DFT-r2SCAN run on HfTi3C2N2 (Pmmm), -1% biaxial strain parallel to (001) finished: electronic density of states near the Fermi level (within about 0.2 eV) = 0.261 states/eV per atom, strain energy = 4.159 meV per atom, average in-plane stress (tensile positive) = -6.340 GPa
TM run on Sn4As3P (Pm-3m) (remark: doubtful) finished: electronic density of states near the Fermi level (within about 0.2 eV) = 0.277 states/eV per atom